Simulation summary

With DFT (PBEsol), we obtain for K2SnF6 (Fm-3m) (remark: doubtful) a mh* (harmonic average over directions) of 4.054 m_0.

With DFT (r2SCAN), we obtain for PbSn5Te6 (C2/m) (remark: doubtful: the gap is so narrow that the bands may be inverted) a mh* (harmonic average over directions) of 0.038 m_0.

Calculations on Sc2H2ClBr3 (P3m1) with rev-vdW-DF2 yield a mh* (harmonic average over directions) of 2.150 m_0.

With DFT (r2SCAN), we obtain for La2YCu3O6 (C2/m) (+1.5% (001) biaxial strain) (remark: doubtful) a mh* (harmonic average over directions) of 1.935 m_0.

Calculations on Mo2VReS8 (Imm2) with r2SCAN+D3(BJ) yield a mh* (harmonic average over directions) of 0.833 m_0.

Calculations on Pb4CdS5 (I4) with DFT (PBEsol) yield a mh* (harmonic average over directions) of 0.320 m_0, a shear modulus (VRH average) of 26.92 GPa, a Young's modulus (Voigt–Reuss–Hill average) of 69.79 GPa, a C11 of 119.7 GPa and a C12 of 43.80 GPa.

With vdW-DF, we obtain for LaScAl2O6 (Imm2) (+1.6% (001) biaxial strain) a mh* (harmonic average over directions) of 1.242 m_0.

Calculations on VOBr3 (Aem2) with r2SCAN+D3(BJ) (remark: doubtful) yield a mh* (harmonic average over directions) of 1.914 m_0.

With DFT (PBEsol), we obtain for SrTi3O7 (P21/m) (-2% strain applied along the [100] axis) a mh* (harmonic average over directions) of 2.133 m_0, an E_strained − E_unstrained of 2.695 meV/atom and a uniaxial normal stress (compression negative) of -3.428 GPa.

With WC, we obtain for Mg2ZrPbO6 (R3) (remark: doubtful) a mh* (harmonic average over directions) of 2.141 m_0.

Calculations on PbMnWO6 (P312) with BEEF-vdW yield a mh* (harmonic average over directions) of 0.637 m_0 and a max. atomic spin moment ms of 2.774 μB.

Calculations on CsCu2P (I41/amd) (2 GPa) with hybrid DFT (HSE06) (remark: doubtful) yield a mh* (harmonic average over directions) of 0.823 m_0.

With DFT (PBEsol), we obtain for PbZrSi2O7 (C2) (same cell size and shape as CaZrSi2O7) (remark: doubtful) a mh* (harmonic average over directions) of 1.869 m_0.

Calculations on AlBiO3 (C2/m) (+2% biaxial strain in the (001) plane) with TASK (remark: doubtful) yield a mh* (harmonic average over directions) of 2.544 m_0.

Calculations on ilmenite-type calcium stannate (+0.75% shear, axes [0001] and [1-100]) with DFT (r2SCAN) (remark: doubtful) yield a mh* (harmonic average over directions) of 2.250 m_0.

With r2SCAN+rVV10, we obtain for rutile SnO2 (P42/mnm) a mh* (harmonic average over directions) of 1.403 m_0.

Calculations on Rb3NbTe4 (I-43m) with DFT (r2SCAN) yield a mh* (harmonic average over directions) of 0.870 m_0, a C11 of 26.39 GPa, a C12 of 4.38 GPa and a C44 of -2.81 GPa.

Calculations on NaNbS2 (P-6m2) (-1% biaxial strain in the (0001) plane) with LDA+SOC yield a mh* (harmonic average over directions) of 0.663 m_0.

With DFT (PBEsol), we obtain for double perovskite BYNO (+0.5% strain applied along the [111] axis) (remark: doubtful) a mh* (harmonic average over directions) of 1.397 m_0.

With rev-vdW-DF2, we obtain for YAlCl6 (C2) (remark: doubtful) a mh* (harmonic average over directions) of 1.831 m_0.

Calculations on CsPbInBr5Cl (P1) with DFT (PBEsol) (remark: doubtful) yield a mh* (harmonic average over directions) of 2.040 m_0.

Calculations on Al4SnSiS2 (I-4) with mBJ yield a mh* (harmonic average over directions) of 0.484 m_0.

Calculations on Sr4SbAsBr2 (P21/m) with DFT (PBEsol) yield a mh* (harmonic average over directions) of 0.501 m_0.

With vdW-DF-cx, we obtain for ordered Ta1.5Nb0.5O5 (Cm) (remark: doubtful) a mh* (harmonic average over directions) of 2.125 m_0.